crystal & symmetry & theory & result \\
\hline
Ti3O3N2 & Cm & DFT-r2SCAN & e⁻ polaron eff. mass 3.0 m_0; hole-polaron mass m_pol 2.5 m_0 \\
MoK2O2S2 & C2/c & r2SCAN+rVV10 and r2SCAN & e⁻ polaron eff. mass 5.4 m_0 \\
BiCa2SrN & P4/mmm & r2SCAN+rVV10 and r2SCAN & e⁻ polaron eff. mass 0.20 m_0 \\
MgSrGe & Pnma & DFT-r2SCAN & e⁻ polaron eff. mass 0.32 m_0 \\
LaPS4 & I41/acd & r2SCAN+rVV10 and r2SCAN & e⁻ polaron eff. mass 5.5 m_0 \\
AgCN4H4 & P-1 & r2SCAN+rVV10 and r2SCAN & e⁻ polaron eff. mass 5.1 m_0 \\
TaMgLaSrO6 & Pc & DFT-r2SCAN & e⁻ polaron eff. mass 6.8 m_0 \\
CaAl2Se2S2 & Cccm & DFT-r2SCAN & e⁻ polaron eff. mass 1.4 m_0 \\
Ga2BaGeS6 & P1 & DFT-r2SCAN & e⁻ polaron eff. mass 3.2 m_0 \\